- TiFe2Ni9 (space group P4/mmm): r2SCAN electron occupation of the 3d subshell per titanium atom 3.0, centroid of the occupied Ti 3d PDOS (EF = 0) -2.91 eV, electron occupation of the 3d subshell per iron atom 6.5, centroid of the occupied Fe 3d PDOS (EF = 0) -3.88 eV, electron occupation of the 3d subshell per nickel atom 8.8, centroid of the occupied Ni 3d PDOS (EF = 0) -2.39 eV
- C28H32O4S2 (space group P-1): r²SCAN+rVV10 electron occupation of the 3p subshell per sulfur atom 3.7, centroid of the occupied S 3p PDOS (E_VBM = 0) -4.26 eV